First-principles data

- Pb₄Mg₃Se₂Te₅ (R3m): PET-MAD-S 1.6+D3(BJ) (machine-learned potential) atomic volume 37.7 Å³ per atom
- Mg₂Zn₂S₃Te (Amm2), uniaxially strained by -3.6% along [010]: HSE06 computed lowest direct bandgap 2.039 eV, energy relative to the unstrained structure 6.846 meV/atom, uniaxial stress (tension positive) -2.610 GPa
- VRuIrPt (Pmmm), keeping the VFeIrPt lattice: PBEsol lowest optical phonon frequency at Γ (imaginary shown as negative) 92.73 cm⁻¹
- Rh₆CuNiAl₄ (I4/mmm), under biaxial strain of -2.25% in the (100) plane: PBEsol electronic DOS in a window of about ±0.4 eV centered on the Fermi energy 0.687 states/eV per atom, spin polarization near the Fermi level -24.36 %, largest on-site spin moment 0.864 μ_B, energy relative to the unstrained structure 18.26 meV/atom, average in-plane stress (tensile positive) -10.56 GPa
- Hf₂RuCu (Fm-3m): PBEsol electronic DOS in a window of about ±0.2 eV centered on the Fermi energy 0.736 states/eV per atom, average Fermi velocity 3.846 10⁵ m/s, G_H 48.29 GPa, E_Hill 132.6 GPa, C11 211.6 GPa, C12 155.7 GPa
- MnZn₃Se₄ (P-42m): N12 (remark: doubtful) orientationally averaged effective hole mass (harmonic average) 0.526 m₀
- ZnSn (Pm-3m): HSE03 electronic DOS in a window of about ±0.2 eV centered on the Fermi energy 0.418 states/eV per atom, average Fermi velocity 14.77 10⁵ m/s
- CdZn₄S₅ (R3m): r2SCAN+SOC atomic volume 20.6 Å³ per atom
- AlGeP (R3m): r2SCAN ΔH_f -0.43 eV per atom
- HfMoGa (P4/nmm): PBEsol electronic DOS in a window of about ±0.4 eV centered on the Fermi energy 0.427 states/eV per atom
- LiYS₂ (P4/mmm): PBEsol (remark: without LO-TO splitting) ω_max(Γ) 307 cm⁻¹
- Na₂ZnGeSeS₃ (Cm): PBEsol lowest optical phonon frequency at Γ (imaginary shown as negative) 71.98 cm⁻¹
- K₂Li₂ZrSe₄ (C2/m): PET-OMat-S (machine-learned potential) G_H 18.61 GPa, E_Hill 46.29 GPa, Poisson's ratio ν_H in the Hill approximation 0.244, polycrystalline longitudinal sound velocity 3.858 km s⁻¹, shear sound speed (polycrystalline) 2.245 km s⁻¹, Debye temperature from elastic constants 253.8 K
- Li₄OI₂ (I4/mmm): r2SCAN-L average electron effective mass 0.68 m₀
- Cd₅Sn₃Se₈ (R-3m), under biaxial strain of -1.5% in the (0001) plane: r2SCAN strain along the (0001) plane normal 1.521 %
- BaPtF₆ (barium hexafluoridoplatinate(IV)) (R-3m): SevenNet-l3i5 (machine-learned potential) atomic volume 15.6 Å³ per atom